Computed values

Task: estimate the DFT-PBEsol result for cubic IrAsTe (P213, #198).
Answer: calculated smallest direct gap 1.318 eV

Task: estimate the PBEsol+D3(BJ) result for BaSn3O4 (P-62c).
Answer: calculated smallest direct gap 1.792 eV